r2SCAN run on Ta2Co13Ni8B6 [Fm-3m] finished: net magnetization = 0.63 μ_B/atom
r2SCAN+rVV10 run on NbV3O10 [P-4m2] finished: net magnetization = 0.00 μ_B/atom
HSE06 run on LiGaO2 [Pmc21] finished: net magnetization = 0.00 μ_B/atom
r2SCAN run on SnICl [P3m1] finished: net magnetization = 0.00 μ_B/atom
r2SCAN run on MgGa6Al5Nb3O24 [Cm] finished: net magnetization = 0.00 μ_B/atom
r2SCAN run on HfTaZnGa4Ge [P2] finished: net magnetization = 0.00 μ_B/atom
r2SCAN+rVV10 run on Ba6SrBi3F8 [Pbam] finished: net magnetization = 0.00 μ_B/atom
r2SCAN run on NaSrCaAu2 [P42/mnm] finished: net magnetization = 0.00 μ_B/atom
r2SCAN+U run on VB2O4 [Pbcn] finished: net magnetization = 0.00 μ_B/atom
HSE06 run on NaGaSnP2 [R3m] finished: net magnetization = 0.00 μ_B/atom
r2SCAN+rVV10 run on KLaIn4I8 [I-4] finished: net magnetization = 0.00 μ_B/atom
HSE06 run on SiC [Pnnm] finished: net magnetization = 0.00 μ_B/atom